Simulation summary

With r2SCAN+rVV10, we obtain for yttrium pentaphosphide (YP₅) (P2₁/m) a bulk modulus of 72 GPa.
With diffusion Monte Carlo on cohesion (with LDA's fixed nodes, against r2SCAN), we obtain for AlTeI (P2₁/c) a correction by diffusion Monte Carlo to the cohesive energy of 0.11 eV per atom.
Calculations on the (112̄3) surface of disodium sulfide (Na₂S) (P6₃/mmc) with r2SCAN (remark: perhaps lowered by a distortion) yield a surface energy of 0.39 J/m2.
With r2SCAN, we obtain for Ru₂CaGeN (Cmcm) a magnetic moment of 0.00 μB/atom.
With r2SCAN, we obtain for the (001) surface of Pr4CoSn8 (Pmm2) a surface energy of 0.90 J/m2.
Calculations on G-phase Co₁₆Ta₆Ge₇ with r2SCAN yield a magnetic moment of 0.00 μB/atom.
Calculations on Rb₂MnH₃P₂O₈F₂ (P2₁) with derived from the RPA on the spins' coupling (on r2SCAN+U's orbitals) (remark: too small to rank the orders) yield an absolute difference in energy between parallel spins and the best other order by the RPA of 0.0 meV per magnetic atom.
With derived from the RPA on the spins' coupling (on r2SCAN+U's orbitals), we obtain for Li4Al3Cr3Sb2O16 (Cm) a lead of the best antiparallel order over parallel spins by the RPA of 18 meV per magnetic atom.
Calculations on the sodium strontium vanadium oxide NaSrVO₄ (Cmcm) with the RPA on formation and cohesion (on r2SCAN's orbitals) yield a formation energy by the RPA of -2.73 eV per atom.
Calculations on the zirconium tantalum carbide ZrTa₂C₃ (Immm) with r2SCAN yield a volume of 11.7 Å³/atom.
Calculations on the titanium germanide TiGe (Pnma) with PBEsol yield a volume of 15.6 Å³/atom.
With r2SCAN, we obtain for the nickel phosphide NiP₄ (P2₁/c) a shear modulus of 61 GPa and a Young's modulus of 151 GPa.
Calculations on the bismuth titanium ruthenium oxide BiTiRuO₆ (P312) with r2SCAN yield a calculated band gap of 0.80 eV.
Calculations on Th3N4 (R-3m) with r2SCAN yield a shear modulus of 52 GPa and a Young's modulus of 140 GPa.
Calculations on pyrochlore iridate Y₂Ir₂O₇ (spin-paired calculation) with r2SCAN yield a volume of 11.9 Å³/atom.
Calculations on KGeON (Pca21) with r2SCAN yield a shear modulus of 38.3 GPa and a Young's modulus of 100 GPa.
With r2SCAN+rVV10, we obtain for HgAgSbSe₂ (P2₁/m) a density of 6.87 g/cm³, an energy above competing phases of 128 meV/atom and a cohesive energy of 2.49 eV/atom.
With vdW-DF3-opt2, we obtain for the hafnium selenide HfSe₅ (Cmcm) a formation energy of -0.67 eV/atom.
With r2SCAN+D4, we obtain for the (111) surface of P₄O₃S₆ (P2₁/m) a surface energy of 0.13 J/m2.
With r2SCAN, we obtain for the (101̄3) surface of AlB2-type magnesium diboride (P6/mmm) a work function of 4.42 eV.
With r2SCAN, we obtain for the scandium titanium nitride ScTi₃N₄ (Cmmm) a density of 5.14 g/cm³, an energy above competing phases of 11 meV/atom, a cohesive energy of 6.65 eV/atom and a states at Fermi level of 0.38 per eV per atom.
With r2SCAN, we obtain for the yttrium iron silicide YFeSi₃ (I4mm) a shear strain at the peak stress of 30 % and an ideal shear strength of the (001) planes along a of 12.69 GPa.
Calculations on T2-phase Ta₅GeB₂ with r2SCAN yield a bulk modulus of 249 GPa.
With GW (G₀W₀@HSE06), we obtain for Cd₅OS₄ (I4̄m2) a calculated band gap of 2.30 eV.
With r2SCAN, we obtain for the manganese titanium sulfide MnTi₂S₆ (C2/m) (remark: the magnetic order is undecided) a largest atomic moment of 2.95 μB, a magnetisation of 0.00 T and a lead of parallel spins over the best other order of -1 meV per magnetic atom.
With r2SCAN, we obtain for intermetallic Y₂Pt₂In (P4/mbm) a formation energy of -1.19 eV/atom.
With r2SCAN, we obtain for the (103) surface of Mn3Fe4 (I4/mmm) a surface energy of 2.14 J/m2.
With r2SCAN, we obtain for γ2-Mn5Al8 (R3m) a largest atomic moment of 3.29 μB, a magnetisation of 0.23 T and a size of the spin polarisation at Fermi level of 18 %.
With Boltzmann equation in PET-MAD, on a structure that the potential relaxed and DFT didn't, we obtain for CaB₂C₂ (I4/mcm) (temperature: 300) a mean lattice thermal conductivity at 300 K by the Boltzmann equation in a learned potential of 29.76 W/(m K), a lattice thermal conductivity in its best direction at 300 K by the Boltzmann equation in a learned potential of 37.34 W/(m K), a lattice thermal conductivity in its worst direction at 300 K by the Boltzmann equation in a learned potential of 14.62 W/(m K), a ratio of the best direction's lattice thermal conductivity to the worst's at 300 K by the Boltzmann equation in a learned potential of 2.55, a mean lattice thermal conductivity with one isotope of each element at 300 K by the Boltzmann equation in a learned potential of 33.65 W/(m K) and a mean width of the phonons, as a share of their frequency, at 300 K by the Boltzmann equation in a learned potential of 0.60 %.
With r2SCAN with spin-orbit coupling, we obtain for sulvanite-type copper niobium sulfide (temperature: 300, doping: 20) a conductivity mass with 10²⁰ electrons per cm³ at 300 K of 1.28 mₑ, a peak power factor with electrons at 300 K for 10 fs of 14.2 μW/(cm K²), a peak power factor with electrons at 300 K for 10 fs along the best axis of 14.2 μW/(cm K²), a conductivity mass with 10²⁰ holes per cm³ at 300 K of 1.10 mₑ, a peak power factor with holes at 300 K for 10 fs of 13.8 μW/(cm K²) and a peak power factor with holes at 300 K for 10 fs along the best axis of 13.8 μW/(cm K²).
With r2SCAN, we obtain for the lithium copper fluoride LiCuF₂ (R3̄m) a relative energy of the chalcopyrite form of 190 meV per atom.
With PBEsol+DMFT at 600 K with a fixed double counting, paramagnetic, we obtain for intermetallic Fe₃Ni₂ (P4/mmm) a paramagnet's gap by DMFT of 0.0 eV, a largest instantaneous local moment along one axis by DMFT of 2.56 μB and a lasting local moment by DMFT of 2.17 μB.